Calculated properties

## tetragonal (P42/nmc) ZrO2 with Sn on 3.12% of the cation sites and uncompensated vacancies on 3.12% of the O sites, stress-free, one quasi-random Zr31SnO62 cell
DFT (LDA) results
remark: the same calculation in r2SCAN+rVV10 missed its lab check
energy difference from the polar Pca2_1 phase, E − E(Pca2_1): -11.9 meV per formula unit

## non-polar orthorhombic Hf0.5Zr0.5O2 (space group Pbcn) co-doped with 6.25 cat.% Lu and 6.25 cat.% Ta, fully relaxed Hf14Zr14Lu2Ta2O64 supercell, one special quasi-random structure
DFT-PBEsol results
remark: not checked against measurements
energy difference from the polar Pca2_1 phase, E − E(Pca2_1): 76.4 meV per formula unit

## tetragonal (P42/nmc) HfO2 with Te on 12.5% of the cation sites, stress-free, one quasi-random Hf28Te4O64 cell
DFT-r2SCAN results
remark: the same calculation in r2SCAN+rVV10 missed its lab check; the tetragonal cell is distorted, and is tetragonal only on average
energy difference from the polar Pca2_1 phase, E − E(Pca2_1): 64.6 meV per formula unit

## monoclinic (P21/c) HfO2 with Si on 6.25% of the cation sites and uncompensated vacancies on 3.12% of the O sites, stress-free, one quasi-random Hf30Si2O62 cell
HSE06 on r²SCAN+rVV10 geometries results
remark: not checked against measurements
energy difference from the polar Pca2_1 phase, E − E(Pca2_1): -90.4 meV per formula unit

## Ni-doped orthorhombic Pbcn HfO2 with 3.12% of cation sites doped and charge-compensating O vacancies on 1.56% of O sites, fully relaxed Hf31NiO63 supercell, one special quasi-random structure
DFT-PBEsol results
remark: not checked against measurements
energy difference from the polar Pca2_1 phase, E − E(Pca2_1): 72.6 meV per formula unit

## tetragonal (P42/nmc) HfO2 with Zn on 9.38% of the cation sites and compensating vacancies on 4.69% of the O sites, stress-free, one quasi-random Hf29Zn3O61 cell
DFT-PBEsol results
remark: the same calculation in r2SCAN+rVV10 missed its lab check; the tetragonal cell is distorted, and is tetragonal only on average
energy difference from the polar Pca2_1 phase, E − E(Pca2_1): -33.1 meV per formula unit

## tetragonal (P42/nmc) ZrO2 with Al on 3.12% of the cation sites, Sc on 3.12% of the cation sites and compensating vacancies on 1.56% of the O sites, stress-free, one quasi-random Zr30AlScO63 cell
HSE06 on r²SCAN+rVV10 geometries results
remark: the same calculation in r2SCAN+rVV10 missed its lab check
energy difference from the polar Pca2_1 phase, E − E(Pca2_1): 6.9 meV per formula unit

## antipolar o-HfO2 (Pbca) doped with 12.5 cat.% La and with F on 6.25% of the anion sites, fully relaxed Hf28La4O60F4 supercell, one special quasi-random structure
r²SCAN+rVV10 results
remark: not checked against measurements
energy difference from the polar Pca2_1 phase, E − E(Pca2_1): -7.8 meV per formula unit

## monoclinic (P21/c) HfO2 with La on 6.25% of the cation sites, Al on 6.25% of the cation sites and compensating vacancies on 3.12% of the O sites, stress-free, one quasi-random Hf28La2Al2O62 cell
DFT-PBEsol results
remark: not checked against measurements; the polar phase is strongly distorted
energy difference from the polar Pca2_1 phase, E − E(Pca2_1): -30.9 meV per formula unit

## P21/c HfO2 with 12.5% of the cations replaced by Al and 12.5% by Ta, fully relaxed Hf24Al4Ta4O64 supercell, one special quasi-random structure
DFT (LDA) results
remark: not checked against measurements
energy difference from the polar Pca2_1 phase, E − E(Pca2_1): -62.7 meV per formula unit

## dual cation-doped m-Hf0.5Zr0.5O2 (P21/c) with La on 6.25% and Sc on 6.25% of cation sites and charge-compensating vacancies on 3.12% of O sites, fully relaxed Hf14Zr14La2Sc2O62 supercell, one special quasi-random structure
HSE06 on r²SCAN+rVV10 geometries results
remark: not checked against measurements; the polar phase is strongly distorted
energy difference from the polar Pca2_1 phase, E − E(Pca2_1): -38.0 meV per formula unit

## Ce-doped t-HfO2 (P42/nmc, 12.5% cation substitution, dopants clustered on adjacent sites), no applied stress or strain, modeled with a Hf28Ce4O64 cell
DFT-PBEsol results
remark: the same calculation in r2SCAN+rVV10 missed its lab check; the tetragonal cell is distorted, and is tetragonal only on average
energy difference from the polar Pca2_1 phase, E − E(Pca2_1): 44.2 meV per formula unit

## monoclinic (P21/c) Hf0.5Zr0.5O2 with S on 3.12% of the anion sites, fully relaxed Hf16Zr16O62S2 supercell, one special quasi-random structure
HSE06 on r²SCAN+rVV10 geometries results
remark: not checked against measurements
energy difference from the polar Pca2_1 phase, E − E(Pca2_1): -68.7 meV per formula unit

## tetragonal (P42/nmc) phase of ZrO2 doped with Y on 18.8% of cation sites, with 4.69% of the O sites vacant for charge compensation, fully relaxed Zr26Y6O61 supercell, one special quasi-random structure
DFT-PBEsol results
remark: the same calculation in r2SCAN+rVV10 missed its lab check; the polar phase is strongly distorted; a more distorted form of the stress-free polar phase is lower; nearer to cubic than to tetragonal
energy difference from the polar Pca2_1 phase, E − E(Pca2_1): -69.2 meV per formula unit

## monoclinic (P21/c) HfO2 with Gd on 6.25% of the cation sites, Sc on 6.25% of the cation sites and compensating vacancies on 3.12% of the O sites, stress-free, one quasi-random Hf28Gd2Sc2O62 cell
HSE06 on r²SCAN+rVV10 geometries results
remark: not checked against measurements
energy difference from the polar Pca2_1 phase, E − E(Pca2_1): -57.3 meV per formula unit

## tetragonal (P42/nmc) phase of Hf0.5Zr0.5O2 doped with Sm on 12.5% of cation sites, with 3.12% of the O sites vacant for charge compensation, fully relaxed Hf14Zr14Sm4O62 supercell, one special quasi-random structure
DFT (LDA) results
remark: the same calculation in r2SCAN+rVV10 missed its lab check; the polar phase is strongly distorted; the tetragonal cell is distorted, and is tetragonal only on average; nearer to cubic than to tetragonal
energy difference from the polar Pca2_1 phase, E − E(Pca2_1): -36.6 meV per formula unit

## non-polar orthorhombic (Pbcn) HfO2 with Sc on 3.12% of the cation sites and Nb on 3.12% of the cation sites, stress-free, one quasi-random Hf30ScNbO64 cell
DFT-PBEsol results
remark: not checked against measurements
energy difference from the polar Pca2_1 phase, E − E(Pca2_1): 57.5 meV per formula unit

## P42/nmc tetragonal HfO2 containing 50% zirconium on the metal sites, fully relaxed Hf16Zr16O64 supercell, one special quasi-random structure
DFT-PBEsol results
remark: the same calculation in r2SCAN+rVV10 missed its lab check
energy difference from the polar Pca2_1 phase, E − E(Pca2_1): 50.4 meV per formula unit

## Cd-doped monoclinic HfO2 (P21/c) with Cd on 6.25% of cation sites and charge-compensating vacancies on 3.12% of O sites, fully relaxed Hf30Cd2O62 supercell, one special quasi-random structure
DFT (LDA) results
remark: not checked against measurements
energy difference from the polar Pca2_1 phase, E − E(Pca2_1): -37.4 meV per formula unit

## tetragonal (P42/nmc) phase of HfO2 doped with Sm on 6.25% of cation sites, with 1.56% of the O sites vacant for charge compensation, fully relaxed Hf30Sm2O63 supercell, one special quasi-random structure
DFT (LDA) results
remark: the same calculation in r2SCAN+rVV10 missed its lab check; the tetragonal cell is distorted, and is tetragonal only on average
energy difference from the polar Pca2_1 phase, E − E(Pca2_1): 18.8 meV per formula unit

## antipolar o-HfO2 (Pbca) doped with 3.12 cat.% Nb and with N on 1.56% of the anion sites, fully relaxed Hf31NbO63N supercell, one special quasi-random structure
HSE06 on r²SCAN+rVV10 geometries results
remark: not checked against measurements
energy difference from the polar Pca2_1 phase, E − E(Pca2_1): -11.9 meV per formula unit

## (Lu, Ta)-codoped t-ZrO2 (P42/nmc) with dopants on 12.5% and 12.5% of cation sites, respectively, fully relaxed Zr24Lu4Ta4O64 supercell, one special quasi-random structure
HSE06 on r²SCAN+rVV10 geometries results
remark: the same calculation in r2SCAN+rVV10 missed its lab check
energy difference from the polar Pca2_1 phase, E − E(Pca2_1): 5.4 meV per formula unit

## dual cation-doped m-Hf0.5Zr0.5O2 (P21/c) with Al on 12.5% and Ge on 6.25% of cation sites and charge-compensating vacancies on 3.12% of O sites, fully relaxed Hf13Zr13Al4Ge2O62 supercell, one special quasi-random structure
HSE06 on r²SCAN+rVV10 geometries results
remark: not checked against measurements; the polar phase is strongly distorted
energy difference from the polar Pca2_1 phase, E − E(Pca2_1): -85.6 meV per formula unit

## antipolar orthorhombic Pbca Hf0.5Zr0.5O2 with a cobalt cation fraction of 3.12% and a compensating oxygen-vacancy concentration of 1.56% of O sites, fully relaxed Zr16Hf15CoO63 supercell, one special quasi-random structure
HSE06 on r²SCAN+rVV10 geometries results
remark: not checked against measurements
energy difference from the polar Pca2_1 phase, E − E(Pca2_1): -7.4 meV per formula unit